{"compound": "MoReTe4", "space_group": "C2/m", "system": "+1.2% [010] uniaxial strain", "method": "rev-vdW-DF2", "longest distance from Re to its first shell of neighbours [Å]": 3.049, "mean transverse strain [%]": -0.582}